Simulation summary

* ScMg3Pt4 in Pmma: DFT-r2SCAN states at the Fermi level per eV per atom of its element (Sc 3d) 0.48, states at the Fermi level per eV per atom of its element (Pt 5d) 0.17
* La5PSe4 in I4/mmm: DFT-HSE06 calculated band gap 0.00 eV
* Sc3N2 in P-3m1: DFT-r2SCAN absorption of a small sphere in water (400 to 700 nm) 29 μm²/μm³, absorption of a small sphere in water (700 to 1350 nm) 8.6 μm²/μm³
* Sr2CuAu4Si3 in P-4m2: DFT-r2SCAN states at the Fermi level 0.32 per eV per atom
* Y2MgSe4 in I-42d: DFT-r2SCAN nearest neighbours (Mg–Se) 2.61 Å, nearest neighbours (Y–Se) 2.83 Å
* LiLa3GeS7 in P6_3: DFT-r2SCAN field gradient Vzz (Li) 0.00 ×10²¹ V/m², field gradient Vzz (La) -8.68 ×10²¹ V/m², field gradient's asymmetry (La) 0.98, quadrupole coupling size (La) 43.3 MHz, highest NQR line (La) 8.30 MHz, field gradient Vzz (Ge) -2.42 ×10²¹ V/m²
* La6RhCl11 in C2/m: r2SCAN+rVV10 energy above hull 0.0 meV/atom, cohesive energy 5.02 eV/atom, density 4.41 g/cm³
* ordered Hf0.5Zr0.5O2 in Cmmm: DFT-r2SCAN bulk modulus 220 GPa